Computed values

Fe4InSb12 [Im-3] by r2SCAN → magnitude of the Fe spin magnetic moment with spin-orbit coupling 1.73 μB
Ti2TaMn3 [P4/mmm] by r2SCAN → magnitude of the Ti spin magnetic moment with spin-orbit coupling 0.54 μB, magnitude of the Ta spin magnetic moment with spin-orbit coupling 0.17 μB, total spin magnetization with SOC 2.02 μB per formula unit
Hg2MnSe6Ta2 [C2/m] by r2SCAN+rVV10 → magnitude of the Mn spin magnetic moment with spin-orbit coupling 4.14 μB
Cs2LiCmCl6 [Fm-3m] by r2SCAN+rVV10 → Cm spin moment magnitude (with SOC) 6.48 μB, total spin magnetization with SOC 6.83 μB per formula unit